Mg3Sc4Al (space group P4/mmm) by PBEsol => bulk modulus B 58 GPa
NiCu2Al (space group P4/mmm) by HSE06 => bulk modulus B 150 GPa
Fe5Ag4Ni (space group Pmmm) by EAM (force field) => bulk modulus B 120 GPa
WMoS2Te2 (space group P2/m) by rVV10 => bulk modulus B 48 GPa
ordered Mg0.5Zn0.5Zr2 (space group P4/mmm) by SevenNet-l3i5 (machine-learned potential) => bulk modulus B 77 GPa
Mg3HfMn2N6 (space group C2/m) by PBEsol (remark: not the ground state) => bulk modulus B 207 GPa
ZrTi3W2Si4 (space group Amm2) by PBEsol => bulk modulus B 189 GPa
GaAl3PSb3 (space group Amm2) by PBEsol => bulk modulus B 59 GPa
Pd4Cu (space group Fmmm) by r2SCAN => bulk modulus B 181 GPa
AlGa2PAs2 (space group C2/m) by PBEsol => bulk modulus B 88 GPa
SrZnBiSb (space group I4/mmm) by PET-OMat-S (machine-learned potential) => bulk modulus B 38 GPa
HfZr2TiSi8 (space group Amm2) by HSE06 => bulk modulus B 138 GPa
SrZrAs2O8 (space group C2/m) by HSE06 => bulk modulus B 55 GPa
TaFe4Al3 (space group P4/mmm) by PBEsol => bulk modulus B 205 GPa
Ta2WMn (space group Pmma) by PBEsol => bulk modulus B 257 GPa
Sc4HfN4 (space group R-3m) by MACE-MPA-0 (machine-learned potential) => bulk modulus B 168 GPa
Cs2MgI4 (space group I4/mmm) by HSE06 => bulk modulus B 12 GPa
PbGeSe2 (space group Cm) by r2SCAN+rVV10 => bulk modulus B 28 GPa
La6Ag5Al (space group Cmmm) by PET-MAD-S 1.6 (machine-learned potential) => bulk modulus B 52 GPa
MnIrCoAl (space group F-43m) by r2SCAN => bulk modulus B 204 GPa
IrCo2NiGa4 (space group R-3m) by PBEsol => bulk modulus B 199 GPa
Ba4Zn2As2BiSb (space group Pm) by SevenNet-0 (machine-learned potential) => bulk modulus B 27 GPa
VNi3 (space group Pmmn) by PET-OMat-S (machine-learned potential) => bulk modulus B 204 GPa
CaMgAu2 (space group R-3m) by PBEsol => bulk modulus B 46 GPa